First-principles data

Q: What does r2SCAN+rVV10 give for a neutral P vacancy (next to 5 Co and 1 Ni) in Co3NiP4 [Pm] (32-atom cell)?
A: The density of states within about 0.4 eV of the Fermi level is 0.453 states/eV per atom.